First-principles data

With r²SCAN, we obtain for S substitution for Si at the (111) TB in MnP-type NiSi (one Si atom replaced by solute per 1.14 nm² of GB, 1.6 Å from the boundary plane) (remark: not checked against measurements) an impurity segregation energy with respect to a substitutional lattice site in bulk NiSi (negative if bound) of -0.48 eV.